| Formula | Case | Theory | Remark | Ionization potential (IP) [eV] |
|---|---|---|---|---|
| tungsten disulfide | freestanding sheet, two layers, parallel, S over S | DFT-HSE06 | - | 6.07 |
| ordered In0.5Ga0.5Se | freestanding sheet | PBE+D3(BJ) | doubtful | 5.85 |